First-principles data

Formula	Space group	Method	Theoretical energy gap [eV]
GeHfO4	F-43m	PBE	4.57